DFT-PBEsol gives AsAu2K10P3 in No. 156 a K5AuAs2–K5AuP2 mixing energy (P63/mmc endmembers as reference) of 0.017 meV per atom.